Computed values

We ran DD-RSH-CAM on interstitial Pd in ferroelectric LiNbO3 [R3c] (remark: the guest may have taken a host atom's site; this charge state isn't settled) and found that its Pd–O nearest-neighbour bond length for charge +5 is 1.92 angstrom, its Pd–O nearest-neighbour bond length for charge +4 is 1.94 angstrom, its Pd–O nearest-neighbour bond length for charge +2 is 2.19 angstrom, its Pd–O nearest-neighbour bond length for charge +1 is 2.19 angstrom and its Pd–O nearest-neighbour bond length for charge 0 is 2.06 angstrom.